Simulation summary

Q: What does r2SCAN with the gap of HSE06, with independent particles give for LaTiSbO6 (P312, trigonal)?
A: The maximum principal long-wavelength index of refraction is 2.00 and the single-oscillator energy E0 is 9.0 eV.